Simulation summary

Crystal & System & Functional & Remark & Result \\
\hline
CHC(C)OH* on Cu(111) & - & RPBE//rev-vdW-DF2 & the same calculation in rev-vdW-DF2 missed its lab check & reaction energy to form it from the gases CH4, H2O and H2 7.27 eV \\
decomposition CH2CH(O)CH2NC* → CH2CHCH2NC* + O* over Ni-terminated δ-Ni2Si(100), indexed with b < a < c & - & r2SCAN+rVV10//rev-vdW-DF2 & not checked against measurements & energy of reaction with all species adsorbed separately -0.82 eV \\
oxygen vacancy in amorphous Ga–Zn–O (Ga:Zn = 1:2) & model 7 (156 atoms/cell), Fermi level at EC, reservoir ½O2 & HSE06 (relaxed in HSE06) & a learned potential made the glass; not checked against measurements & formation energy at the most stable site in charge state +2 2.98 eV; formation energy at the most stable site in charge state 0 2.82 eV \\
Si-alloyed polar Pca2₁ HfO2 with Si on 6.25% of cation sites & zero external stress, random alloy modelled by one Hf30Si2O64 SQS & r2SCAN+rVV10 & - & density (ρ) 10.129 g/cm^3; effective polar-mode frequency 292 cm-1 \\